DFT results

Ir3ZnGa2 (P4/mmm) by N12 => ΔE_f -0.49 eV per atom
PtPd2Mg (P4/mmm) by rSCAN (remark: doubtful: it includes the strain energy of another functional's geometry) => ΔE_f -0.52 eV per atom
Sr4RuN4 (C2/c) by r²SCAN+SOC (remark: doubtful: it includes the strain energy of another functional's geometry) => ΔE_f -0.57 eV per atom
InCu3O2 (P2) by MACE-MPA-0+D3(BJ) (machine-learned potential) (remark: doubtful: it relaxed to a cell whose proportions differ from the given one's by over 8%) => ΔE_f -0.45 eV per atom
ZnSn (Pm-3m) by DFT-HSE06 (remark: doubtful: it includes the strain energy of another functional's geometry) => ΔE_f 0.22 eV per atom
TaPt2 (Immm) by TM => ΔE_f -0.73 eV per atom
TiCrSe2 (P-31m) by DFT-r2SCAN (remark: doubtful) => ΔE_f -0.95 eV per atom
Pb2CdSeSTe (Cm) by DFT-PBEsol => ΔE_f -0.45 eV per atom
HfIrPdIn (F-43m) by rMS-RPBEl => ΔE_f -0.68 eV per atom
Sn2Pt2S7Te (Cm) by MACE-MPA-0+D3(BJ) (machine-learned potential) => ΔE_f -0.45 eV per atom
Mg4Al (I4/m) by DFT-HSE06 => ΔE_f 0.02 eV per atom
Ni2MoWGe4Si4 (C222) by DFT-r2SCAN => ΔE_f 0.21 eV per atom
Sb3AlPAs3 (R3m) by PBEsol+SOC (remark: doubtful: it includes the strain energy of another functional's geometry) => ΔE_f 0.12 eV per atom
AlInTe2 (I222) by DFT-r2SCAN => ΔE_f -0.27 eV per atom
ZnSiO3 (Pm-3m) by DFT-r2SCAN => ΔE_f -1.94 eV per atom [observed: ZnSiO3 (phase not stated): formation enthalpy = -294.6 kcal/mol (298 K)]
La2CuPS5 (Ima2) by DFT-r2SCAN => ΔE_f -1.53 eV per atom